Computed values

Crystal; Space group; Case; Method; Remark; Result
bare Co(0001) slab; -; "reaction [C6H5N]H* + HfCl4 → [C6H5N]HfCl3* + HCl at a full inhibitor layer of aniline (bound by aniline → C6H6N* + ½ H2; 2.0 per nm²), supercell area 1.47 nm², p_gas = 10 Pa"; transition-state theory on optB88-vdW//r2SCAN+rVV10; "not checked against measurements; from a constrained structure, not a true saddle; the separated products may be too high; the true top may be higher; with estimated vibrations"; "log10 of the net turnover frequency in s⁻¹ at 150 °C, neglecting competing reactions -1.6; log10 of the net turnover frequency in s⁻¹ at 250 °C, neglecting competing reactions 1.2; log10 of the net turnover frequency in s⁻¹ at 350 °C, neglecting competing reactions 3.1"
α-quartz SiO2; P3221; C on O's site, charge 0, C1 symmetry; DFT (r2SCAN); -; "average C–Si bond length over 2 bonds to the defect C 1.794 Å; total spin magnetic moment 2 μ_B"
zinc blende AlP; F-43m; silicon in an interstitial position, net charge +2 e; DFT (r2SCAN); rough, as an atom is too loosely held to be harmonic; "k_stretch(Si–Al) for the 4 nearest Al atoms 4.7 eV/Å²; k_stretch(Si–P) for the 6 nearest P atoms 0.3 eV/Å²"
fragmentation of a free NH molecule into N⁺ + H⁻ by inelastic electron scattering; -; -; CCSD(T)//ωB97X-D3(BJ); not checked against measurements; thermochemical threshold at 0 K 17.11 eV
gas-phase reaction Al(Me-amd)Cl2 → Al(CH3)Cl2 + CH3NCNCH3; -; Me-amd: N,N'-dimethylacetamidinate; ωB97M-V//PBE0-D3(BJ) in PySCF; not checked against measurements; reaction enthalpy ΔrH at T = 298 K 283.4 kJ mol⁻¹
the aqueous cleavage of the Si-N bond of Si(NH2)2-NH in the ring Si(NH2)2NH(SiH2NH)2 (a cluster model of silicon nitride) by H3PO4; -; 3 further explicit waters, etchant at 1 mol/L, associative path; ωB97M-V/C-PCM//B3LYP-D4; this method missed its lab check; "ΔG(separated reactants → reactant complex) at 25 °C -1.0 kJ mol⁻¹; Gibbs free energy change at 25 °C from the separated reactants to transition state 1 (Si-O bond-forming step) 12.4 kJ mol⁻¹; relative Gibbs energy of intermediate 1 (adduct, 25 °C, separated reactants = 0) -11.4 kJ mol⁻¹; Gibbs free energy of the second intermediate (adduct) relative to the separated reactants at 25 °C -32.1 kJ mol⁻¹; Gibbs free energy of TS3 (Si-N bond cleavage) relative to the separated reactants at 25 °C -19.8 kJ mol⁻¹; relative free energy of the product complex (PC) at 25 °C, with the sum of the isolated reactants set to zero -72.3 kJ mol⁻¹"
Si(NH₂)-NH + OH⁻ reaction (aq, Si–N cleavage, corner site of the Si₄(NH)₆ cage model of silicon nitride, other corners bearing H); -; extra explicit waters: 3, etchant: 1 M, mechanism: associative; r2SCAN-D4/SMD//B3LYP-D4; "this method missed its lab check; ωB97M-V's Si-N barriers are far below those from measured etch rates"; "largest free energy barrier at 25 °C measured from the reactants or any preceding minimum 48.4 kJ mol⁻¹; log10 of the pseudo-first-order Eyring rate constant per bond in s⁻¹ at 25 °C and 1 mol/L etchant 4.3"
substitutional N on the O site in amorphous In-Zn-O (In:Zn = 2:1); -; O site, originally CN = 3 with r(O–In) = 2.04, 2.05, 2.11 Å; DD-PBE0; "a learned potential made the glass; not checked against measurements, and a related check on crystals missed; a single hole may be bound too weakly; one site in one model"; "(−1/0) level's depth below the conduction band minimum 0.74 eV; (−1/0) level relative to the valence band maximum 1.79 eV"
reaction MoH(Cp)* → Mo(Cp)* + H* on Mo(110); -; -; rev-vdW-DF2; this method puts whole depositions too far uphill; energy of reaction with all species adsorbed separately 0.06 eV
Hf_Ni defect 3.8 Å beneath the Si-terminated (111) surface of NiSi₂; -; -; RPBE on rescaled rev-vdW-DF2 geometries; "the same calculation in rev-vdW-DF2 missed its lab check on pure metals; a whole plane shifted sideways, so it may depend on the slab's size; metastable, as a structure with a displaced host atom lies lower"; Hf-on-Ni substitutional formation energy E_form with chemical potentials from the elemental solids (Ni ferromagnetic) 2.55 eV
loss of one Cl atom from adsorbed SiClF₃ to the Ni/Si-terminated NiSi(111) surface, leaving SiF₃* and Cl*; -; -; r2SCAN+rVV10//rev-vdW-DF2; the same calculation in rev-vdW-DF2 missed its lab check; "Ea from the adsorbed reactant 0.54 eV; transition-state level on the energy profile, with the gas-phase reactant as zero 0.22 eV"
gas-phase dissociative electron attachment e⁻ + RuCpEt(CO) → RuCpEt⁻ + CO; -; -; r2SCAN-D4//ωB97X-D3(BJ); not checked against measurements; thermochemical threshold at 0 K 2.08 eV
Sr₇Au₃; P6₃mc; at the r2SCAN equilibrium geometry; r2SCAN + Boltzmann transport with a constant mean free path; not checked against measurements; "transverse orbital magnetoresistance ratio averaged over three axes for field times mean free path of 100 T nm 4.6 %; transverse orbital magnetoresistance ratio averaged over three axes for field times mean free path of 1000 T nm 90 %; longitudinal orbital magnetoresistance Δρ/ρ at Bℓ = 100 T nm, averaged over three axes 1.7 %; longitudinal orbital magnetoresistance Δρ/ρ at Bℓ = 1000 T nm, averaged over three axes 23 %"
short-circuited metal-insulator-metal stack (metal: Pd(111), insulator: wurtzite AlN(0001)); -; single-domain film of 8 cation layers, abrupt interfaces, fcc-Pd coherently strained to the film; self-consistent HSE06 on r2SCAN+rVV10 geometries; "not checked against measurements; a hybrid is unreliable in the metal"; internal electric field along the film normal (positive along the polarization) -2.5 MV/cm
dissociation step *CH₃OH → *CH₃ + *OH on the (10-15) facet of Ru; -; -; optB88-vdW//rev-vdW-DF2; not checked against measurements; energy of reaction with all species adsorbed separately -1.31 eV
adsorbed BCl₃ on Si(111):Cl with every surface Si site bearing one Cl; -; molecular adsorbate, areal density 0.87 nm⁻²; HSE06-D3//r2SCAN+rVV10; not checked against measurements; E_ads (negative for stable adsorption) -0.32 eV